First-principles data

Crystal  Case  Functional  Result
third transition state in the aqueous cleavage of the Ge-O bond of Ge(OH)3-OSiH3 (a cluster model of SiGe's oxide) by water  6 further explicit waters, in pure water, associative path; at this point: H transfer  ωB97M-V/SMD//B3LYP-D4  Wiberg index of the scissile Ge–O bond to the leaving group 0.42; IAO charge on the central Ge atom 1.72 e; intrinsic atomic orbital (IAO) charge of the departing oxygen -0.89 e
first transition state in the wet etching of GeO₂ by F⁻(aq), modeled as Ge-O bond breaking in the Ge(OH)₃-OGe(OH)₃ cluster  2 further explicit waters, etchant at 1 mol/L, associative path; at this point: Ge-F forms  ωB97M-V/SMD//B3LYP-D4  Wiberg index of the scissile Ge–O bond to the leaving group 0.72; IAO charge on the central Ge atom 1.75 e; intrinsic atomic orbital (IAO) charge of the departing oxygen -0.95 e; Wiberg bond index (WBI) for the incipient Ge–F bond 0.17
third intermediate in the aqueous cleavage of the Ge-O bond of Ge(OH)F2-OSiH3 (a cluster model of SiGe's oxide) by acid hydrolysis with H3O⁺  3 further explicit waters, etchant at 1 mol/L, associative path; at this point: adduct  ωB97M-V/SMD//B3LYP-D4  Wiberg index of the scissile Ge–O bond to the leaving group 0.40; IAO charge on the central Ge atom 1.85 e; intrinsic atomic orbital (IAO) charge of the departing oxygen -0.82 e
second intermediate in the aqueous cleavage of the Ge-O bond of Ge(OH)₃-OGe(OH)₃ (a cluster model of GeO₂) by acid hydrolysis with H₃O⁺  4 further explicit waters, etchant at 1 mol/L, associative path; at this point: adduct  ωB97M-V/SMD//B3LYP-D4  Wiberg index of the scissile Ge–O bond to the leaving group 0.42; IAO charge on the central Ge atom 1.76 e; intrinsic atomic orbital (IAO) charge of the departing oxygen -0.79 e